First-principles data

Compound	Symmetry	System	Method	Result
monoclinic La4O21PbRb3Ta5(100) surface	P21/m	-	r²SCAN	surface energy per unit area 0.28 J m⁻²
TlGaCl6	P21212	(001) surface	HSE06, with the vacuum from r2SCAN+rVV10	IP (HSE06) 9.15 eV; hybrid-functional (HSE06) electron affinity at the most stable facet 7.05 eV
hexagonal Ga2Ge2OSr2	P63/mmc	-	HSE06	calculated bandgap 0.65 eV
rhombohedral Cl3GaV	R3c	-	r2SCAN+rVV10	mass per unit volume 3.34 g/cc; ΔE vs. competing phases 125 meV per atom; cohesive energy 3.68 eV/atom